Calculated properties

- α-quartz silicon(IV) oxide (space group P3_221), K_i defect, total magnetic moment 1 μB for q = 0 and 0 μB for q = -1, metastable configuration at q = 0: HSE06 (remark: one charge is never the lowest (negative U); such values missed their lab check) Franck–Condon shift d_FC in charge state 0, from the geometry of charge state -1 2.51 eV, Huang-Rhys parameter for charge state 0, from the relaxed geometry of charge state -1 97, effective phonon frequency ħΩ for charge state 0 in the 0/-1 configuration coordinate diagram 23 meV, Franck–Condon shift d_FC in charge state -1, from the geometry of charge state 0 1.91 eV, Huang-Rhys parameter for charge state -1, from the relaxed geometry of charge state 0 60, effective phonon frequency ħΩ for charge state -1 in the 0/-1 configuration coordinate diagram 27 meV
- [Al(C4H5NO4)(H2O)3]+ (solvent: water), octahedral, singlet, ligand bound by 1 amine N and 2 carboxyl O; ligand, in any protonation state: iminodiacetate: B3LYP-D4/C-PCM with no outer waters bond distance d(O–H) for the H with the most positive atomic charge 0.973 Å, ZPE 472.5 kJ/mol, co-ordination number of the aluminum centre 6
- the reaction Co(CH3CH(CH2)NC(CH3)NCH(CH3)CH3)(iPr-amd)* → Co(iPr-amd)* + CH3CH(CH2)NC(CH3)NCH(CH3)CH3* on Co(0001), iPr-amd: N,N'-diisopropylacetamidinate: rev-vdW-DF2 (remark: this method missed its lab check; the barrier may be far too high, as the path may not begin at the reactant's lowest pose; no saddle was found on the path) energy barrier of the proposed pathway from the adsorbed reactant 1.18 eV
- non-crystalline InGaZnO4, O atom (bonded to 3 In; 3.67 Å from the defect) at an O vacancy (charge +2; the missing O was bonded to 2 In and 1 Ga; nearest metals Ga at 2.4 Å, In at 2.5 Å, In at 2.5 Å, Ga at 3.0 Å and Zn at 3.1 Å): LAK on r2SCAN geometries (remark: such values missed their lab check; a learned potential made the glass) C_Q(¹⁷O) 3.92 MHz
- amorphous Si2N2O with 1.7 NH2, 3.4 OH and 3.4 NH per nm², reaction NH2* + aniline → NHPh* + NH3, 1.18 nm² cell, gas at 10 Pa: transition-state theory on HSE06-D3(BJ)//r2SCAN+rVV10 (remark: r2SCAN+rVV10 missed its lab check on sticking probabilities; a lower path may exist; its edge-sharing tetrahedra may be unusually reactive; one patch of a glass that a learned potential made; the slab has a lower form) Arrhenius activation energy of the reaction from the adsorbed state at 250 °C 1.56 eV, log10 of the surface reaction rate constant relative to the adsorbed state, k in s⁻¹, T = 250 °C -3.7, log10(k_−1/s⁻¹) for the reverse step at 250 °C -2.2, log10 of the reactive sticking probability at 250 °C -13.2
- NH3-promoted aqueous-phase hydrolysis of the In-O linkage in the In(OH)2(H2O)-OIn(OH)2(H2O) cluster representing In2O3, 1 M etchant, +3 explicit H2O, hydrolytic cleavage: B3LYP-D4/C-PCM (remark: this method missed its lab check; the metal has fewer neighbors than in many solids, so may react far more easily than its film; the metal may hold too few waters; ωB97M-V's barriers on metals are below measured ones; forms with a further bridge, which can be much lower, were left out) Gibbs energy change at 25 °C on going from the structure at the foot of the ωB97M-V barrier to the one at its top 32.3 kJ/mol
- amorphous In-Ga-Zn oxide (In:Ga:Zn = 2:2:1), Zn atom (bonded to 4 O; 2.59 Å from the defect) at interstitial H (charge -1; as a hydroxyl; nearest metals Zn at 2.6 Å, In at 2.7 Å, In at 2.8 Å, In at 3.0 Å and Ga at 3.2 Å): r2SCAN (remark: such values missed their lab check; a learned potential made the glass; metals trap two of the electrons, and in HSE06 such forms are almost never as stable as charge +1; includes a lasting rearrangement of the glass) ⁶⁷Zn NMR quadrupolar coupling parameter C_Q -27.2 MHz, quadrupolar asymmetry 0.65
- dissociative electron capture by gaseous CoF2(OH) to form the CoF2⁻ anion and neutral OH: CCSD(T)//ωB97X-D3(BJ) (remark: not checked against measurements; spin-contaminated) thermochemical threshold E_th(0 K) 0.35 eV
- fragmentation of adsorbed SiIOCH3 into CH3O and SiI adspecies on Si-terminated NbSi2(10-12): r2SCAN+rVV10//rev-vdW-DF2 (remark: not checked against measurements; the surface itself rearranges; a pose with a barely broken bond is lower) ΔE of reaction with adsorbates at infinite separation -0.83 eV
- hexagonal tantalum(III) nitride (space group P-62m), F_i diffusion, fluorine substitutes for and ejects a lattice nitrogen atom during migration, within the (001) plane, where diffusion is slowest: RPBE + harmonic transition-state theory on rescaled r2SCAN geometries and vibrations (remark: not checked against measurements; a lower path may have been missed) log10 of the diffusion coefficient in m²/s at 100 °C -61.1, log10 of the diffusion coefficient in m²/s at 400 °C -36.6, log10 of the diffusion coefficient in m²/s at 800 °C -25.3, diffusion activation energy Q (from the slope of the Arrhenius plot at 400 °C) 4.07 eV, base-10 logarithm of the Arrhenius prefactor for diffusion in m²/s at 400 °C -6.2
- amorphous SiO2 with one OH group per six Si atoms (Si36O75H6 model), reaction Si-O + HF → Si-F + H-O of one molecule with one Si-O bond, single 1.64 Å bond picked for low TS energy, attacked Si 4-fold coordinated by O, leaving O 2-fold coordinated by Si, bond angle at that O 120°: r2SCAN on r2SCAN+rVV10 geometries (remark: the same calculation in r2SCAN+rVV10 missed its lab check on reaction energies; the glass is a bond-switching model; counted from a lower form of the glass) overall reaction energy from the free gas molecule and guest-free glass to the product (negative if downhill) -0.56 eV
- bixbyite diindium trioxide, Fe_In defect, charge 0, spin 5/2, on the In site with 6 O at a mean 2.19 Å, about C2 symmetry, nucleus: In with 6 O at 2.13 to 2.24 Å, 3.82 Å from the atom with the most spin, mean of 2 alike: PBEsol on HSE06 geometries (remark: the isotropic part lacks core polarization) isotropic part of the ¹¹⁵In hyperfine interaction 6.37 MHz, axial component of the ¹¹⁵In hyperfine tensor, (A∥ − a_iso)/2 0.90 MHz
- gaseous MoO2(NEtMe)⁻, singlet, anion of: (ethylmethylamido)dioxomolybdenum: PBE0-D3(BJ)//ωB97X-D3(BJ) ΔE(singlet → triplet) excluding zero-point energy 0.21 eV
- ZrO2 (polar orthorhombic, No. 29) doped with Lu and Ta on 6.25% and 6.25% of the cation sites respectively, stress-free, one Zr28Lu2Ta2O64 SQS, monodomain, 1 = long axis, 3 = polarization direction with fluorite as the nonpolar reference: PBEsol (remark: not checked against measurements) elastic tensor component C44 81 GPa, elastic tensor component C55 83 GPa, elastic tensor component C66 119 GPa
- gaseous CF3CF2CHF2⁺, doublet, cation of: 1,1,1,2,2,3,3-heptafluoropropane: ωB97X-D3(BJ) shortest C–F bond distance 1.277 Å, longest C–F bond distance 1.325 Å, bond length between C and H 1.096 Å, smallest carbon-carbon bond distance 1.576 Å, length of the longest carbon–carbon bond 2.076 Å
- F on O's site in a stack of amorphous SiO2 between Mo(110) electrodes with 1.8 more O per nm², 3.2 Å from the electrode's outer plane at interface 1, in the amorphous SiO2, at a site bonded to 2 Mo + 1 Si, 8.9×10¹³ per cm²: HSE06 (remark: one site in one model; the defect moves or rebonds away from this site; includes another atom's leaving its site; includes a wider rearrangement of the stack; not checked against measurements) formation energy with the electron reservoir at the electrode Fermi level and F2 and O2 molecules as the atomic reservoirs -0.19 eV
- gas-phase reaction BaI2 → BaI + I: a collision-limit estimate on CCSD(T)//PBE0-D3(BJ) (remark: not checked against measurements) log10 k_∞ (s⁻¹), upper bound, 200 °C -23.8, log10 k_∞ (s⁻¹), upper bound, 300 °C -16.9, log10 k_∞ (s⁻¹), upper bound, 400 °C -12.1
- an O vacancy near the interface of monoclinic HfO2(001) on amorphous SiO2, 1.7 Å into the monoclinic HfO2 from interface 2, at a site bonded to 3 Hf: HSE06 (remark: one site in one model; a metastable level; this method missed its lab check) trap level E_t(0/-1) above E_V of monoclinic HfO2 5.58 eV, (0/-1) charge transition level below the CBM of monoclinic HfO2 0.11 eV, defect level (0/-1) above E_V of a-SiO2 6.18 eV, CTL (0/-1) depth below the a-SiO2 CBM 1.29 eV, trap level E_t(-1/-2) above E_V of monoclinic HfO2 5.55 eV, (-1/-2) charge transition level below the CBM of monoclinic HfO2 0.14 eV
- adsorbed SF4 on the clean (001) surface of C54-TiSi2, coverage 0.64 per nm², reacted: split into S (on Si and Ti), 3 × F (on Ti) and F (on Si and Ti), 4 S-F bonds opened: rev-vdW-DF2 (remark: the thin slab distorts; the surface is metastable, as it has a lower form) shortest adsorbate–surface F–Ti distance 1.80 Å
- aqueous-phase Si–H bond scission by H3PO4 in the native silicon oxide model cluster Si(OSiH3)3-H, with 3 extra explicit water molecules and 1 M etchant, via an associative route: ωB97M-V/SMD//B3LYP-D4 (remark: this method missed its lab check; in ωB97M-V/SMD it lies below a neighboring minimum, so is no barrier from that side) Gibbs free energy of the first transition state (Si-O bond formation and H transfer) relative to the separated reactants at 25 °C 66.5 kJ/mol
- H atom transfer from adsorbed CH3CHCH to the Si-terminated (112) surface of tetragonal MoSi2, leaving CH2CHCH*: rev-vdW-DF2 (remark: this method missed its lab check) activation energy from the adsorbed reactant 0.67 eV
- the reaction SiH2I* → SiH2* + I* on Si-terminated TaSi2(10-12): optB88-vdW//rev-vdW-DF2 (remark: the same calculation in rev-vdW-DF2 missed its lab check) activation energy from the adsorbed reactant 0.31 eV
- vanadium on Mo's site beside an adatom of H in free-standing monolayer 2H-MoTe2: HSE06 (remark: the same atoms are lower as another defect; such values missed their lab check) (0/+1) defect level above the top of the valence band -0.05 eV, (0/+1) defect level below the bottom of the conduction band 1.62 eV, (+1/0) charge transition level relative to the vacuum level -5.26 eV, (−1/0) defect level above the top of the valence band 1.15 eV, (−1/0) defect level below the bottom of the conduction band 0.42 eV, (0/-1) charge transition level relative to the vacuum level -4.07 eV
- hydroxylated monoclinic HfO2(001) (bridging OH density 7.6 nm⁻²), band of the O-H stretch of hydrogen-bonded OH bonded to two Hf (the higher in wavenumber of 2 such; one mode per cell) at the reacting site after the step O-H* + SiMe3(NMe2) → O-SiMe3* + HNMe2, 1.1 nm² per periodic cell: PBEsol (remark: not checked against measurements; the product may have lower forms) out-of-plane IR intensity per cell 1.2 km/mol